Hf4Zn2Al5 (P2/m) | DFT (r2SCAN) | ρλ along the worst axis 39.5 ×10⁻¹⁶ Ω m²
Sc4NiSi8 (Pmm2) | DFT (r2SCAN) | ρλ along the worst axis 74.9 ×10⁻¹⁶ Ω m²
Pd4PtAu4 (I4/mmm) | DFT (r2SCAN) | ρλ along the worst axis 10.8 ×10⁻¹⁶ Ω m²
CuAuZn4 (C2/m) | DFT (r2SCAN) | ρλ along the worst axis 10.4 ×10⁻¹⁶ Ω m²
Ag3Au3Ga2 (Cmcm) | DFT (r2SCAN) | ρλ along the worst axis 19.3 ×10⁻¹⁶ Ω m²
Ti4TaB6 (Cmmm) | DFT (r2SCAN) | ρλ along the worst axis 24.4 ×10⁻¹⁶ Ω m²
WRu3 (Pmm2) | DFT (r2SCAN) | ρλ along the worst axis 8.43 ×10⁻¹⁶ Ω m²
Cu5Zn4 (I4/mmm) | DFT (r2SCAN) | ρλ along the worst axis 7.29 ×10⁻¹⁶ Ω m²
ScPd2In2 (R-3m) | DFT (r2SCAN) | ρλ along the worst axis 22.9 ×10⁻¹⁶ Ω m²
V-phase Ti4Ni4Si7 | DFT (r2SCAN) | ρλ along the worst axis 28.8 ×10⁻¹⁶ Ω m²
Y2Al3Si4 (Cmce) | DFT (r2SCAN) | ρλ along the worst axis 57.0 ×10⁻¹⁶ Ω m²
Sr2MgAg2 (C2/c) | DFT (r2SCAN) | ρλ along the worst axis 23.8 ×10⁻¹⁶ Ω m²
La5RuAg2 (Pbam) | DFT (r2SCAN) | ρλ along the worst axis 33.4 ×10⁻¹⁶ Ω m²
Sr3Al2Ge3 (Cmcm) | DFT (r2SCAN) | ρλ along the worst axis 301 ×10⁻¹⁶ Ω m²
BaSn5 (P6/mmm) | DFT (r2SCAN) | ρλ along the worst axis 38.3 ×10⁻¹⁶ Ω m²
NbRhPt4 (C2/m) | DFT (r2SCAN) | ρλ along the worst axis 11.5 ×10⁻¹⁶ Ω m²